Calculated properties

The (100) facet of Hf1 Ir1 Si2 (space group Pmn21) (8.1 Å thin film) was studied in DFT-PBE, where its work function Φ equals 4.49 eV.
Within DFT-PBE, the (100) facet of As1 Nb1 P1 V1 (space group Imm2) (10.0 Å thin film) is found to have a surface energy γ of 2.30 J m-2.
Co2Si (space group Pnma) was studied in DFT-PBEsol, where its magnetic moment equals 0.14 μ_B/atom.
Neutral V(Zr) in C3 Ta2 Zr1 (space group Immm) (periodic cell with 30 atoms) was studied in DFT-PBE, where its N(E) within ~0.4 eV of EF equals 0.254 states/eV per atom.
Within DFT-PBEsol, antifluorite Li2Se (space group Fm-3m) is found to have a static relative permittivity of 7.9.
As(Te) (site 1 of 4) in S1 Te1 W1 (space group P3m1) (1 out of 12) was studied in r2SCAN+D3(BJ), where its a equals 3.323 Å, its length of lattice vector c equals 26.50 Å, its avg. dopant–NN distance (3 neighbors) equals 2.550 Å and its atomic volume change ΔΩ/Ω0 equals -1.370 %.
The (001) facet of Ta1 W2 (space group Fmmm) (6.7 Å thin film) was studied in DFT-PBE, where its work function Φ equals 4.51 eV.
Within DFT-HSE06, ordered Ba0.5Sr0.5Hf0.25Zr0.75O3 (space group P-1) is found to have a calculated Eg of 5.03 eV.
A sheet of BSb was studied in HSEsol, where its VBM depth below vacuum equals 4.83 eV.
Within DFT-HSE06, the (010) facet of orthorhombic CsPbBr3 (6.8 Å thin film) is found to have a calculated Eg of 4.38 eV.
An ultrathin sheet of ordered YCI0.5Br0.5 (space group Cm) (layer number N = 1) was studied in PBE+D3(BJ), where its average nearest-neighbor distance equals 2.209 Å, its out-of-plane distance between the outermost atoms equals 6.828 Å, its a equals 3.803 Å and its b-axis lattice constant equals 7.042 Å.
Within DFT-r2SCAN, neutral V(Hf) (6-fold site) in Ge2 Hf3 (space group P4/mbm) (in the hafnium-rich limit, using a cell of 30 atoms) is found to have an energy of formation of 3.38 eV.
Within DFT-PBEsol, the (11-20) facet of Al2 I1 La2 (space group P63/mmc) (8.7 Å thin film) is found to have a work function Φ of 3.35 eV.
Within MACE-MPA-0 (machine-learned potential), the (10-10) facet of C2 Ta1 Zr1 (space group R-3m) (3.7 Å thin film) is found to have a surface energy γ of 2.83 J m-2.
Within DFT-PBEsol, O1 S3 Zn4 (space group P3m1) is found to have a calculated Eg of 0.74 eV.
Within DFT-r2SCAN, neutral V(N) in sinoite (Si2N2O) (periodic cell with 30 atoms) is found to have a M_tot per cell of 1 Bohr magnetons and a largest single-site spin moment (m_max) of 0.181 Bohr magnetons.